DFT results

* C15 LaRu2 [Fd-3m]: rVV10 magnetic moment 0.0 μB/atom